At the PBEsol level, YSc2InN4 (P2/m) (+3% shear strain between [100] and [010]) shows a calculated minimum direct band gap of 0.661 eV.
Measurements on ZnO (P63mc) find a band gap of 3.4 eV (0 K). According to GW (G0W0 from PBE), wurtzite ZnO (P6$_3$mc, no. 186) has a calculated minimum direct band gap of 1.966 eV.